Calculated properties

compound, system, functional, remark, segregation energy from its most stable site in bulk Mo (negative if bound) [eV]
H diffusion along the Σ17 (530)[001] symmetric tilt grain boundary in bcc Mo, -, DFT (PBEsol), the same calculation in r2SCAN missed its lab check, -0.85
C diffusion along the coincidence interface of Mo(110) with TiN(001), "12:10 coincidence cell, rotation angle 26.2°, TiN strained by -1.9% and -4.1%", DFT (PBEsol), the same calculation in r2SCAN missed its lab check; an idealized interface, -2.74